First-principles data

[r2SCAN+U] RhNi₂Mg₂O₆ (C2/m): elastic constant (C46) = 13.3 GPa
[r2SCAN] monoclinic MoGd₂O₆: elastic constant (C46) = 8.8 GPa
[r2SCAN] Pt₂PdSrSi₂ (P3̄m1): elastic constant (C11) = 219 GPa, elastic constant (C12) = 117 GPa, elastic constant (C13) = 72.8 GPa, elastic constant (C33) = 130 GPa, elastic constant (C44) = 44.5 GPa, elastic constant (C14) = 20.0 GPa
[r2SCAN] AuIrS2 (P63/mmc): elastic constant (C11) = 179 GPa, elastic constant (C12) = 72.8 GPa, elastic constant (C13) = 97.1 GPa, elastic constant (C33) = 337 GPa, elastic constant (C44) = 20.2 GPa
[r2SCAN] double perovskite BiYBa₂O₆: elastic constant (C11) = 255 GPa, elastic constant (C12) = 65.0 GPa, elastic constant (C44) = 65.1 GPa
[r2SCAN+U] Nb₂Ti₂SrO₆ (P4/mmm): elastic constant (C11) = 408 GPa, elastic constant (C12) = 108 GPa, elastic constant (C13) = 104 GPa, elastic constant (C33) = 318 GPa, elastic constant (C44) = 74.5 GPa, elastic constant (C66) = 115 GPa
[r2SCAN] Sc₃CSe (Cmcm): elastic constant (C11) = 226 GPa, elastic constant (C12) = 56.8 GPa, elastic constant (C13) = 40.2 GPa, elastic constant (C22) = 117 GPa, elastic constant (C23) = 78.3 GPa, elastic constant (C33) = 202 GPa
[r2SCAN] YMgIr (Pnma): elastic constant (C11) = 156 GPa, elastic constant (C12) = 80.8 GPa, elastic constant (C13) = 62.2 GPa, elastic constant (C22) = 138 GPa, elastic constant (C23) = 83.6 GPa, elastic constant (C33) = 152 GPa
[r2SCAN+U] Ti₂O₃ (P1̄): elastic constant (C45) = -6.3 GPa, elastic constant (C46) = 0.9 GPa, elastic constant (C56) = -5.5 GPa
[r2SCAN] CaKF₃ (Pm3̄m): elastic constant (C11) = 126 GPa, elastic constant (C12) = 19.3 GPa, elastic constant (C44) = 17.7 GPa
[r2SCAN+rVV10] Ba4RhSe (C2/m): elastic constant (C44) = 10.3 GPa, elastic constant (C55) = 5.3 GPa, elastic constant (C66) = 2.8 GPa, elastic constant (C15) = -0.2 GPa, elastic constant (C25) = 0.4 GPa, elastic constant (C35) = -4.6 GPa
[r2SCAN+rVV10] Cd₂Ba₂Sb₃ (C2/m): elastic constant (C46) = -2.4 GPa
[r2SCAN] Zn₃Au₂CuHf₃ (P6̄2m): elastic constant (C11) = 234 GPa, elastic constant (C12) = 93.1 GPa, elastic constant (C13) = 118 GPa, elastic constant (C33) = 192 GPa, elastic constant (C44) = 97.9 GPa
[r2SCAN] Ag₅Ba₆ (Immm): elastic constant (C44) = 7.5 GPa, elastic constant (C55) = 12.9 GPa, elastic constant (C66) = 8.5 GPa
[r2SCAN+rVV10] Cd₃PCl₃ (P3̄m1): elastic constant (C11) = 60.1 GPa, elastic constant (C12) = 34.4 GPa, elastic constant (C13) = 32.0 GPa, elastic constant (C33) = 58.4 GPa, elastic constant (C44) = 13.5 GPa, elastic constant (C14) = -1.4 GPa
[r2SCAN] SnGa₂InBa (Imm2): elastic constant (C11) = 59.3 GPa, elastic constant (C12) = 49.9 GPa, elastic constant (C13) = 29.0 GPa, elastic constant (C22) = 58.9 GPa, elastic constant (C23) = 27.5 GPa, elastic constant (C33) = 77.7 GPa
[r2SCAN+U] CrAgF₄ (P2₁/c): elastic constant (C44) = 59.9 GPa, elastic constant (C55) = 16.3 GPa, elastic constant (C66) = 37.1 GPa, elastic constant (C15) = 14.9 GPa, elastic constant (C25) = 11.3 GPa, elastic constant (C35) = 18.7 GPa
[r2SCAN] Al₃Cu₂IrSc₃ (P6̄2m): elastic constant (C11) = 148 GPa, elastic constant (C12) = 91.3 GPa, elastic constant (C13) = 91.8 GPa, elastic constant (C33) = 174 GPa, elastic constant (C44) = 65.6 GPa
[r2SCAN+U] CrBO3 (R-3c): elastic constant (C11) = 459 GPa, elastic constant (C12) = 149 GPa, elastic constant (C13) = 126 GPa, elastic constant (C33) = 275 GPa, elastic constant (C44) = 120 GPa, elastic constant (C14) = 39.3 GPa
[r2SCAN] BiSn₃Ag₄Ba₂ (P4̄m2): elastic constant (C11) = 74.3 GPa, elastic constant (C12) = 37.2 GPa, elastic constant (C13) = 45.1 GPa, elastic constant (C33) = 73.4 GPa, elastic constant (C66) = 19.8 GPa
[r2SCAN+U] MnAgF₆ (P1̄): elastic constant (C24) = -12.8 GPa, elastic constant (C25) = 7.4 GPa, elastic constant (C26) = -3.1 GPa, elastic constant (C34) = 9.9 GPa, elastic constant (C35) = -4.8 GPa, elastic constant (C36) = 0.3 GPa
[r2SCAN+rVV10] C18H30CoN8O10 (P-1): elastic constant (C45) = 0.9 GPa, elastic constant (C46) = -3.2 GPa, elastic constant (C56) = 0.8 GPa
[r2SCAN] SnSc₇S₅ (Cmcm): elastic constant (C44) = 42.1 GPa, elastic constant (C55) = 51.9 GPa, elastic constant (C66) = 81.1 GPa
[r2SCAN] ZnAuCa₂ (P2₁/m): elastic constant (C11) = 64.9 GPa, elastic constant (C12) = 36.3 GPa, elastic constant (C13) = 30.4 GPa, elastic constant (C22) = 70.3 GPa, elastic constant (C23) = 36.0 GPa, elastic constant (C33) = 53.7 GPa
[r2SCAN+rVV10] C4H5IN4O2 (P-1): elastic constant (C45) = 0.0 GPa, elastic constant (C46) = -2.0 GPa, elastic constant (C56) = -1.0 GPa
[r2SCAN] gamma-CaSO₄ (P6₂22): elastic constant (C11) = 110 GPa, elastic constant (C12) = 38.5 GPa, elastic constant (C13) = 37.9 GPa, elastic constant (C33) = 152 GPa, elastic constant (C44) = 33.9 GPa
[r2SCAN+rVV10] CH₈BLiN₂O (C2/c): elastic constant (C11) = 43.3 GPa, elastic constant (C12) = 7.9 GPa, elastic constant (C13) = 13.0 GPa, elastic constant (C22) = 23.2 GPa, elastic constant (C23) = 10.7 GPa, elastic constant (C33) = 17.0 GPa
[r2SCAN] RhIr4Al5 (P4/mmm): elastic constant (C11) = 406 GPa, elastic constant (C12) = 162 GPa, elastic constant (C13) = 169 GPa, elastic constant (C33) = 395 GPa, elastic constant (C44) = 139 GPa, elastic constant (C66) = 139 GPa
[r2SCAN+rVV10] In2Se5 (Cc): elastic constant (C44) = 7.3 GPa, elastic constant (C55) = 6.9 GPa, elastic constant (C66) = 10.5 GPa, elastic constant (C15) = 0.4 GPa, elastic constant (C25) = 1.4 GPa, elastic constant (C35) = 2.3 GPa
[r2SCAN] Ga₂PbO₄ (Ama2): elastic constant (C11) = 113 GPa, elastic constant (C12) = 41.5 GPa, elastic constant (C13) = 37.2 GPa, elastic constant (C22) = 105 GPa, elastic constant (C23) = 43.7 GPa, elastic constant (C33) = 142 GPa
[r2SCAN+rVV10] alpha-As₂Te₃: elastic constant (C46) = 5.7 GPa
[r2SCAN] Zr2Ni3AuAl2 (P3m1): elastic constant (C11) = 267 GPa, elastic constant (C12) = 115 GPa, elastic constant (C13) = 99.1 GPa, elastic constant (C33) = 269 GPa, elastic constant (C44) = 71.0 GPa, elastic constant (C14) = 8.5 GPa